DFT results

With r2SCAN+rVV10, we obtain for bis(diethylamino)silane adsorbed on a full inhibitor layer of aniline (bound by aniline → C6H6N* + ½ H2; 2.6 per nm²) on clean molybdenum (110) surface (1.54 nm² periodic slab model) a closest H···H contact between the adsorbed molecule and the inhibitor layer of 2.25 Å, a z(Si, precursor) − z(top heavy atom, undisturbed layer) of 3.4 Å and a net Bader charge of the adsorbed molecule of -0.01 e.